When an O atom (bonded to H and C; donating an H bond to O) of intact adsorbed tBuCOOH on hydroxylated m-HfO2(-111) with terminal and bridging OH coverages of 2.3 and 2.3 nm⁻² (coverage 0.76 per nm²) is calculated with PBEsol ΔSCF on r2SCAN+rVV10 geometries (remark: its lab check passed, but had no case like this; at best metastable, as a reacted form is lower), the core-level O 1s binding energy (from the vacuum level of the adsorbate-free surface, calibrated to one measured line) is 538.01 eV and the core-level O 1s binding-energy shift (relative to the substrate's own line) is 2.66 eV.

We ran rev-vdW-DF2 on Si-terminated hexagonal MoSi2(10-11) with one Mo atom 4.6 Å below the surface replaced by P (remark: this method missed its lab check on pure metals) and found that its substitution energy (P taken from gaseous PH3 minus 3/2 H2, Mo returned to solid Mo) is 3.85 eV.

We ran r2SCAN+rVV10 on (Co_MoV_S) pair in suspended monolayer 2H-MoS2 (remark: such values missed their lab check) and found that its transition level above valence band (-1/-2) is 2.15 eV, its transition level below conduction band (-1/-2) is -0.38 eV and its transition level relative to the vacuum level (-1/-2) is -4.01 eV.

When interstitial Ir in diamond cubic Si in Fd-3m (in its lowest form at each charge) is calculated with HSE06, the transition level above valence band (0/-1) is 0.63 eV, the pressure coefficient of the transition level's height above the valence band (0/-1) is -22 meV/GPa and the pressure coefficient of the transition level's depth below the conduction band (0/-1) is 4 meV/GPa.

We ran r2SCAN-D4/SMD//B3LYP-D4 on aqueous Si–N bond cleavage by H3PO4 at a Si(NH2)-NH corner site of the Si4(NH)6 cage model of silicon nitride (other corners H-terminated) (3 further explicit waters, etchant at 1 mol/L, direct path with no adduct) (remark: this method missed its lab check) and found that its Gibbs energy of the reactant complex relative to the separated reactants (25 °C) is -16.7 kJ/mol, its Gibbs energy of the transition state relative to the separated reactants (Si-O forms and Si-N breaks, 25 °C) is 5.2 kJ/mol and its Gibbs energy of the product complex relative to the separated reactants (25 °C) is -152.7 kJ/mol.

When a Ta interstitial in rutile titanium dioxide in P4_2/mnm, #136 is calculated with r2SCAN with HSE06 band edges (remark: a lower state may be missing; a further charge may be stable), the lowest stable charge is 4 e.

When a complex of a H interstitial and an O vacancy in rutile tin dioxide (charge +1, C2v symmetry) is calculated with RPBE at r2SCAN's lattice (remark: the H fills the vacancy), the mean distance from H to 3 Sn neighbours (for the defect's H) is 2.119 Å.

When a complex of an O interstitial and B on a lattice site in diamond-cubic germanium in Fd-3m, #227 (at the measured lattice, charge -1, atom: Ge with 1 O at 1.79 Å and 3 Ge at 2.43 Å, 1.8 Å from the defect) is calculated with PBEsol ΔSCF on r2SCAN geometries (remark: such values missed their lab check; one k-point can split like atoms by about 0.3 eV; it made Ge-O's shifts about four times too small), the core-level Ge 2p binding-energy shift (relative to the perfect crystal) is 0.15 eV.

We ran r2SCAN+rVV10 on NH3 adsorbed on a full inhibitor layer of butanethiol (bound by BuSH → C4H9* + S* + ½ H2; 2.7 per nm²) on clean tungsten (110) surface (1.48 nm² cell) (remark: this method missed its lab check on layers' densities and losses; includes a rearrangement of the surface) and found that its molecular adsorption energy (negative if bound) is -0.36 eV.

We ran r2SCAN+rVV10 on Ruddlesden-Popper-type Sr3Ti2O7 ((001) film clamped to the lattice of SrMoO3, space group Fmm2, the ideal Ruddlesden-Popper cell's axes a ≤ b) (remark: not checked against measurements; functionals give different space groups) and found that its lattice constant a is 3.961 Å, its lattice constant b is 3.961 Å, its lattice constant c is 20.056 Å, its volume per formula unit is 157.34 Å³ and its mean bond angle at the anions that join octahedra is 176.0 degrees.

We ran r2SCAN+rVV10 on the ligand transfer O* + Hacnac → O-H* + acnac* (acnac = 4-iminopent-2-en-2-olate), which hands acnac to a top Mo atom (originally bonded to 6 O) on bare alpha-MoO3(010) (1.29 nm² cell) (remark: not checked against measurements; its electronic state is in doubt; the slab may be too thin) and found that its adsorption energy before reaction (negative if bound) is -0.62 eV.

We ran optB88-vdW//rev-vdW-DF2 on Rh(CH2CHCH2)3* → Rh(CH2CHCH2)2* + CH2CHCH2* on Rh(111) precovered with 10.2 O atoms/nm² (1.57 nm² cell) (remark: the same calculation in rev-vdW-DF2 missed its lab check on clean surfaces' barriers; the path may rise further; any barrier to entering the layer is left out; only an estimate, as no saddle converged) and found that its energy of the transition state relative to the gas-phase reactant is -1.33 eV.

When YCd3 in Fm-3m is calculated with RPBE + Boltzmann transport with electron-phonon scattering (remark: the same calculation in r2SCAN missed its lab check on Hall coefficients for a constant mean free path), the ordinary weak-field Hall coefficient at 295 K (negative if electron-like) is -5.02 ×10⁻¹⁰ m³/C and the phonon-limited Hall mobility at 295 K is 30 cm²/(V s).

We ran r2SCAN+rVV10 on rev-vdW-DF2 geometries on an ordered monolayer of the carboxylic acid C13H26O2 (R-COOH → RCOO* + ½ H2, R = dodecyl) on bare Mo(110) substrate (3.58 molecules per nm², 1 per cell) (remark: not checked against measurements) and found that its work function of the uncoated surface is 4.76 eV.

We ran rev-vdW-DF2//r2SCAN+rVV10 on the reaction O-H* + SiH3(nBu) → O-SiH2(nBu)* + H2 (SiH3(nBu) = butylsilane) on non-crystalline Al2O3 with 7.2 surface OH groups per square nanometer (1.11 nm² cell) (remark: r2SCAN+rVV10 missed its lab check on barriers; a higher saddle may lie on the way; one patch of a glass that a learned potential made; the slab has a lower form) and found that its transition-state energy (relative to the separated reactants) is 0.22 eV.

We ran r2SCAN on an O atom (bonded to 4 In; 3.65 Å from the defect) at interstitial H (charge -1; as a hydroxyl; nearest metals Zn at 2.7 Å, In at 2.8 Å, In at 2.8 Å, In at 2.8 Å and Zn at 2.9 Å) in a-In–Ga–Zn–O with cation ratio In:Ga:Zn = 5:1:3 (remark: not checked against measurements; a learned potential made the glass; it may ionize in a larger cell; metals trap two of the electrons, and in HSE06 such forms are almost never as stable as charge +1; includes a lasting rearrangement of the glass; without the cell's charged background, about 0.2 eV higher per unit of positive charge; with the core hole its sign may differ) and found that its initial-state O 1s binding-energy shift (relative to its element's mean in the defect-free film) is -0.26 eV and its initial-state O 1s binding-energy shift (relative to the same atom without the defect) is 0.03 eV.